First-principles data

| Compound | Space group | Functional | Density ρ [g/cm3] | Decomposition energy (negative if stable) [meV/atom] | Cohesive energy of the solid [eV per atom] |
|---|---|---|---|---|---|
| monoclinic MgSi8As10 | C2/m, #12 | r2SCAN+rVV10 | 4.05 | 118 | 3.79 |